reduced-density amorphous InGaZnO$_{4}$ (ρ = 5.53 g cm⁻³), Zn atom (neighbours O at 1.84, 1.90 and 2.02 Å; nearest metal Zn at 2.88 Å; 2.37 Å from the defect) at an O vacancy (charge +2; the missing O was bonded to 1 In, 1 Ga and 1 Zn; nearest metals Zn at 2.4 Å, In at 2.5 Å, Ga at 2.7 Å, Zn at 3.0 Å and In at 3.2 Å)
functional: r²SCAN ΔSCF
remark: not checked against measurements; a learned potential made the glass; without the cell's charged background, about 0.2 eV higher per unit of positive charge
core-level Zn 2p binding-energy shift (relative to its element's mean in the defect-free film): 1.13 eV